Calculated properties

N at the Σ5 CSL twist boundary on the (001) plane of fcc Cu (interstitial, 1.56 solute atoms per nm²) was studied in PBEsol + Landauer transport (remark: the same calculation in r2SCAN missed its lab check on pure metals' clean boundaries; may not be converged), where its increase in resistance-area product over the clean boundary equals 0.138 fΩ m², its RA equals 0.298 fΩ m², its average electron reflection coefficient equals 24.9 % and its area-normalised Landauer conductance, G/A equals 0.8339 ×10¹⁵ S/m².
Within r2SCAN + Landauer transport, hydrogen at the symmetric [-111] tilt boundary Σ13 (431) of bcc molybdenum (interstitial, 0.99 solute atoms per nm²) (remark: this method missed its lab check on pure metals' clean boundaries; may not be converged) is found to have an increase in resistance-area product over the clean boundary of -0.017 fΩ m², a RA of 0.793 fΩ m², an average electron reflection coefficient of 48.5 % and an area-normalised Landauer conductance, G/A of 0.6109 ×10¹⁵ S/m².
Within r2SCAN + Landauer transport, the Ti-decorated (11-21)[1-100] symmetric tilt grain boundary in hcp Ru (substituting for Ru, 4.77 solute atoms per nm²) (remark: this method missed its lab check on pure metals' clean boundaries; may not be converged) is found to have an increase in resistance-area product over the clean boundary of 0.245 fΩ m², a RA of 0.641 fΩ m², an average electron reflection coefficient of 50.2 % and an area-normalised Landauer conductance, G/A of 0.7830 ×10¹⁵ S/m².
C in the Σ = 5 (210) symmetric tilt boundary of fcc Ir, tilt axis [001] (interstitial, 3.03 solute atoms per nm²) was studied in LAK + Landauer transport (remark: the same calculation in r2SCAN missed its lab check on pure metals' clean boundaries; may not be converged), where its increase in resistance-area product over the clean boundary equals 0.033 fΩ m², its RA equals 0.518 fΩ m², its average electron reflection coefficient equals 51.1 % and its area-normalised Landauer conductance, G/A equals 0.9868 ×10¹⁵ S/m².
the F interstitial at the Σ9 (221)[1-10] symmetric tilt GB of RuAl (CsCl structure) (3.75 solute atoms per nm²) was studied in r2SCAN + Landauer transport (remark: this method missed its lab check on pure metals' clean boundaries; may not be converged), where its increase in resistance-area product over the clean boundary equals 0.496 fΩ m², its RA equals 1.35 fΩ m², its average electron reflection coefficient equals 65.0 % and its area-normalised Landauer conductance, G/A equals 0.4827 ×10¹⁵ S/m².